Computed values

cubic Y2O3 (Ia-3), Hf on Y's site next to interstitial H, charge -1, spin 1/2, on the Y site with 6 O at a mean 2.28 Å, about C1 symmetry, nucleus: Y with 6 O at 2.24 to 2.39 Å, 3.81 Å from the atom with the most spin by HSE06 hybrid DFT (remark: hardly checked against measurements for such a metal; the orbital term is left out, and may be large; the isotropic part lacks core polarization) => ⁸⁹Y hyperfine A-tensor eigenvalue of smallest magnitude -18.7 MHz, yttrium-89 principal hyperfine coupling of intermediate magnitude -19.8 MHz, ⁸⁹Y principal hyperfine coupling constant (largest in magnitude) -27.3 MHz
hexagonal La2O3, yttrium–aluminum complex (Y_{La}–Al_{La}), charge +1, spin 1/2, about C1 symmetry, nucleus: Y with 7 O at 2.25 to 2.61 Å, part of the defect, 2.47 Å from the atom with the most spin by HSE06 hybrid DFT (remark: a lower, rearranged state exists; the isotropic part lacks core polarization) => ⁸⁹Y hyperfine A-tensor eigenvalue of smallest magnitude 6.66 MHz, yttrium-89 principal hyperfine coupling of intermediate magnitude 6.88 MHz, ⁸⁹Y principal hyperfine coupling constant (largest in magnitude) 7.30 MHz